{"formula": "hydroxylated monoclinic ZrO2 (-111) facet with 4.5 μ-OH groups per nm²", "case": "surface Zr atom (bonded to 6 O, and to N of the adsorbate; 1.3 Å below the adsorbate-free surface's top heavy atom) beside intact adsorbed SiH(NMe2)3, surface coverage 0.75 nm⁻²", "xc": "r2SCAN ΔSCF on r2SCAN+rVV10 geometries", "remark": "its lab check passed, but had no case like this; a bond of the surface opens; less sure for a transition metal in a compound", "binding energy offset of the zirconium 3d5/2 photoemission peak from the substrate's own peak [eV]": 0.19, "ΔBE_initial(Zr 3d5/2) vs. substrate peak [eV]": 0.22, "final-state contribution to the Zr 3d5/2 core-level shift relative to the substrate peak [eV]": -0.03}